First-principles data

* hafnium zirconate (HfZrO4) (Pc), vacant O site, polar orthorhombic phase, Hf and Zr in alternate (001) planes, charge 0, on the O site with 2 Hf at 2.12 to 2.24 Å and 2 Zr at 2.15 to 2.26 Å, atom: Hf with 6 O at 2.05 to 2.22 Å, 2.1 Å from the defect: r2SCAN ΔSCF (remark: such values missed their lab check, which had only other elements; the frozen core may make Hf's shifts 10 to 20% too large) binding-energy shift of the Hf 4f photoemission peak from its position in the defect-free material -0.49 eV, initial-state contribution to the Hf 4f core-level shift relative to the perfect crystal -0.08 eV, screening contribution to the Hf 4f binding-energy shift with respect to the pristine crystal -0.41 eV
* monoclinic hafnium(IV) oxide, W at the Hf position adjacent to interstitial O, charge 0, atom: Hf with 8 O at 2.05 to 2.34 Å, 2.2 Å from the defect: r2SCAN ΔSCF (remark: such values missed their lab check, which had only other elements; the frozen core may make Hf's shifts 10 to 20% too large) binding-energy shift of the Hf 4f photoemission peak from its position in the defect-free material 0.34 eV, initial-state contribution to the Hf 4f core-level shift relative to the perfect crystal 0.45 eV, screening contribution to the Hf 4f binding-energy shift with respect to the pristine crystal -0.11 eV
* amorphous HfO2 on an amorphous SiO2 substrate, Hf atom (bonded to 5 O at 1.96 to 2.31 Å and 1 Hf at 3.63 Å; 2.1 Å from the defect's centre; 0.9 Å into the amorphous HfO2 from the interface) at an O vacancy (charge 0; 2.7 Å into the amorphous HfO2 from the interface) in a stack: r2SCAN ΔSCF on HSE06 geometries (remark: atoms' shifts narrowly missed their lab check; one small model of the interface; the frozen core made Hf's shifts 21% too large in test molecules) ΔBE (Hf 4f, same atom, with defect minus without) -0.79 eV
* amorphous HfO2 between TiN(001) electrodes with 5.2 more O per nm², Hf atom (bonded to 7 O at 2.07 to 2.48 Å and 1 Cl at 2.76 Å; bonded to the added Cl; 3.4 Å into the amorphous HfO2 from the electrode's outer plane) at Cl on O's site (2.3 Å into the amorphous HfO2 from the electrode's outer plane) in a stack: PBEsol ΔSCF on r2SCAN geometries (remark: atoms' shifts narrowly missed their lab check; one small model of the interface; the stack has a lower, rebuilt form; the shift's zero is unsure by a few tenths of an eV; the frozen core made Hf's shifts 21% too large in test molecules) Hf 4f XPS peak shift toward higher binding energy relative to the mean line of defect-free a-HfO2 at 3–5.5 Å from the metal 0.52 eV, Hf 4f core-level shift in the initial-state approximation, referenced to the average over sites 3–5.5 Å from the metal in defect-free a-HfO2 0.76 eV, core-hole screening contribution to the Hf 4f binding energy shift, referenced to the average over sites 3–5.5 Å from the metal in defect-free a-HfO2 -0.24 eV
* interface model of orthorhombic Hf0.5Zr0.5O2(100) on a-SiO2, Hf atom (bonded to 6 O at 2.05 to 2.28 Å and 1 Si at 2.99 Å; 2.0 Å from the defect's centre; 1.4 Å into the orthorhombic Hf0.5Zr0.5O2 from the interface) at an O vacancy (charge 0; 0.3 Å into the orthorhombic Hf0.5Zr0.5O2 from the interface) in a stack: r2SCAN ΔSCF on HSE06 geometries (remark: atoms' shifts narrowly missed their lab check; one small model of the interface; the alloy is an ordered stand-in; the frozen core made Hf's shifts 21% too large in test molecules) ΔBE (Hf 4f, same atom, with defect minus without) -0.17 eV